Computed values

| Formula | Case | Functional | Remark | Result |
|---|---|---|---|---|
| polar Pca2₁ HfO₂ containing Sm on 12.5% of cation sites together with compensating O-site vacancies on 3.12% of O sites | unstressed, one Hf₂₈Sm₄O₆₂ special quasi-random structure, single-domain, long axis labelled 1, positive 3 along the polarization relative to the fluorite parent phase | r²SCAN+rVV10 | not checked against measurements | 33 component of the piezoelectric stress tensor e -0.91 C/m2; 31 component of the piezoelectric stress tensor e -0.36 C/m2; 32 component of the piezoelectric stress tensor e -1.12 C/m2; 15 component of the piezoelectric stress tensor e 0.19 C/m2; 24 component of the piezoelectric stress tensor e 0.65 C/m2 |
| gaseous SnHPh | name: hydrido(phenyl)tin | ωB97M-V//ωB97X-D3(BJ) | not checked against measurements | adiabatic ionization potential 7.85 eV |